vdW-DF-cx predicts that stannite-type SnHgCu2Te4 has a computed gap between filled and empty levels of 0.000 eV.
vdW-DF-cx predicts that Sr2MgGa3Sn4 [C222] has a density of states within about 0.4 eV of the Fermi level of 0.360 states/eV per atom.
r²SCAN gives Au substituting for Co (site 2 of 2) in RuCo3Si8 [Fmmm] (1 in 6) a lattice constant a of 7.557 Å, a lattice constant b of 7.517 Å, a lattice constant c of 11.49 Å, a mean distance from the doped site to its 8 nearest neighbours of 2.556 Å and a change in volume per atom of 3.761 %.
r²SCAN gives the (100) surface plane of TaSiP [P4/nmm, tetragonal] (film 5.1 angstroms in thickness) a work function of 4.85 eV.